tetragonal hafnium gallium antimonide HfGaSb (P4/nmm, #129) | WC | near-Fermi-level density of states (DOS, window half-width ≈ 0.4 eV): 0.717 states/eV per atom
monoclinic SbScSe3 (P2_1/m, #11), uniaxial strain ε = +2% along [100] | r2SCAN+D3(BJ) | unit-cell parameter a: 7.136 Å | cell parameter along the b axis: 3.871 Å | c lattice constant: 9.561 Å | density: 5.076 g/cc | mean nearest-neighbor separation: 2.677 Å | minimum distance from Sc to its nearest neighbors: 2.698 Å
monoclinic C3GeSi3Sn (Cm, #8) | HSE06 | calculated lowest direct bandgap: 0.743 eV
rhombohedral ordered Sn0.4Ge0.6 (R-3m, #166) | SCAN | near-Fermi-level density of states (DOS, window half-width ≈ 0.2 eV): 0.083 states/eV per atom